cubic HgPb3S4 (P-43m); TPSS (remark: doubtful: the cell and its end members may not have kept one structure); energy relative to the composition-weighted average of HgS and PbS in their F-43m forms: 26.18 meV/atom